Simulation summary

Within r2SCAN, CaGaH5 (space group P21, No. 4) ((001) plane strained biaxially by +2%) is found to have a lowest optical phonon at the zone centre (negative if imaginary) of 59.16 cm⁻¹. Au3In (space group Pm-3m) was studied in HISS, where its lowest optical phonon at the zone centre (negative if imaginary) equals 56.48 cm⁻¹. O2Zn (space group Pa-3, No. 205) ((110) plane strained biaxially by +0.5%) was studied in r2SCAN+D4, where its lowest optical phonon at the zone centre (negative if imaginary) equals 131.1 cm⁻¹, its mean electronic relative permittivity equals 3.793 and its long-wavelength refractive index (mean over directions) equals 1.948. Al4AsSb3 (space group Amm2) (at 2 GPa) was studied in r2SCAN, where its lowest optical phonon at the zone centre (negative if imaginary) equals 51.17 cm⁻¹, its mean lattice thermal conductivity at 300 K equals 40.93 W/(m K) and its mean lattice thermal conductivity at 300 K with a single isotope of each element equals 41.84 W/(m K). Within PET-MAD-S 1.6 (machine-learned potential), Cu2Sn2Sr (space group C2/m, No. 12) (+1% strain applied along the [001] axis) is found to have a lowest optical phonon at the zone centre (negative if imaginary) of 77.88 cm⁻¹. Within r2SCAN, Na2PbCl6 (space group P-3m1) is found to have a lowest optical phonon at the zone centre (negative if imaginary) of -71.81 cm⁻¹. Within PET-OMat-S (machine-learned potential), AsGa5N2P2 (space group R3m, No. 160) is found to have a lowest optical phonon at the zone centre (negative if imaginary) of 48.68 cm⁻¹. LiHgBr3 (space group C2/m) (-1% biaxial strain in the (001) plane) was studied in r2SCAN+D3(BJ), where its lowest optical phonon at the zone centre (negative if imaginary) equals 10.39 cm⁻¹. Within r2SCAN, Al2InLi3Y6 (space group Immm, No. 71) is found to have a lowest optical phonon at the zone centre (negative if imaginary) of 58.20 cm⁻¹. AgTiZn2 (space group Fm-3m, No. 225) (keeping the ZrAgZn2 lattice) was studied in HSE06, where its lowest optical phonon at the zone centre (negative if imaginary) equals 114.6 cm⁻¹. Within PBEsol, hcp Fe (space group P63/mmc, No. 194) is found to have a lowest optical phonon at the zone centre (negative if imaginary) of 245.4 cm⁻¹. Within MACE-MPA-0 (machine-learned potential), Sr2Sb2O5 (space group C2/m) is found to have a lowest optical phonon at the zone centre (negative if imaginary) of 67.77 cm⁻¹. Within r2SCAN, Al5As3Bi3In (space group P3m1, No. 156) (keeping the InAl5As3Sb3 lattice) is found to have a lowest optical phonon at the zone centre (negative if imaginary) of 26.18 cm⁻¹. AuGaSe2 (space group P42/m) (+2% biaxial strain in the (110) plane) was studied in HSE06, where its lowest optical phonon at the zone centre (negative if imaginary) equals 43.46 cm⁻¹. La4MgN2Ti2Zn (space group I4/mmm, No. 139) was studied in r2SCAN, where its lowest optical phonon at the zone centre (negative if imaginary) equals 36.82 cm⁻¹. Ag2CuZr (space group I4/mmm, No. 139) was studied in PBEsol, where its lowest optical phonon at the zone centre (negative if imaginary) equals 119.6 cm⁻¹.